DFT results

According to r²SCAN+rVV10, In2Ge3Sb2 (space group Pc) has a magnetic moment of 0.00 μB/atom.
According to r2SCAN, D03-ordered Fe3Co has a largest atomic moment of 2.87 μB, a magnetisation of 2.48 T, a size of the spin polarisation at Fermi level of 21 % and a lead of parallel spins over the best other order of 290 meV per magnetic atom. As measured, Fe3Co (phase not stated) has a saturation magnetisation of 2.504 T (298 K).
According to r2SCAN, TaVWCrAgAl (space group P3m1) has a formation energy of -0.11 eV/atom.
At the r2SCAN level, MgRh3 (space group Imm2) shows a bulk modulus of 203 GPa.
According to r2SCAN, CaSnNbN3 (space group Cc) has a formation energy of -0.76 eV/atom.
According to r²SCAN+rVV10, MoNi3As3 (space group Pmm2) has a magnetic moment of 0.00 μB/atom.
At the r2SCAN level, Pa3Cr2Si3 (space group Cmcm) shows a magnetic moment of 0.00 μB/atom.
According to r²SCAN+rVV10, Sc2Si2N4Se (space group P-3) has a formation energy of -1.60 eV/atom.
According to r²SCAN+rVV10, NiZrSe5 (space group P2_1/m) has a density of 5.76 g/cm³, an energy above competing phases of 31 meV/atom, a cohesive energy of 4.31 eV/atom and a states at Fermi level of 0.18 per eV per atom.
According to r2SCAN, Zr2TiB2 (space group P4/mbm) has a magnetic moment of 0.00 μB/atom.
At the r²SCANh level, spinel Na2WO4 shows a theoretical band gap of 6.67 eV.
According to HSE06+D3, Fe2(S2)(SO4)2·22H2O (space group P-1) has a formation energy of -1.12 eV/atom.